{"formula": "rearranged form of amorphous SiO2 with F", "case": "one impact of a neutral 25 eV H atom, incident along the normal, aimed at a point 0.1 Å from the highest Si atom, on a line that passes 0.89 Å from F 0.8 Å above the top and 0.10 Å from Si 0.4 Å below the top, slab at 0 K", "xc": "r²SCAN molecular dynamics", "remark": "one trajectory, not a mean; a learned potential made the glass", "max. H depth relative to the highest host atom (positive below, negative above) [angstrom]": -0.26, "smallest projectile–F internuclear distance during the collision [angstrom]": 0.95, "smallest projectile–O internuclear distance during the collision [angstrom]": 1.45, "smallest projectile–Si internuclear distance during the collision [angstrom]": 0.78, "highest recoil energy among the slab's oxygen atoms [eV]": 0.45, "highest recoil energy among the slab's silicon atoms [eV]": 1.69}